Formula	System	Functional	Remark	Initial-state Ga 1s binding-energy shift (relative to its element's mean in the defect-free film) [eV]	Initial-state Ga 1s binding-energy shift (relative to the same atom without the defect) [eV]
amorphous InGaZnO4	Ga atom (bonded to 4 O; 3.93 Å from the defect) at an O vacancy holding two H (charge 0; as two H on metals; the missing O was bonded to 1 In, 1 Ga and 1 Zn; nearest metals Ga at 1.9 Å, Zn at 2.3 Å, In at 2.5 Å, Ga at 2.8 Å and Ga at 3.1 Å)	r²SCAN	not checked against measurements; a learned potential made the glass; includes a lasting rearrangement of the glass; with the core hole its sign may differ	-0.09	0.02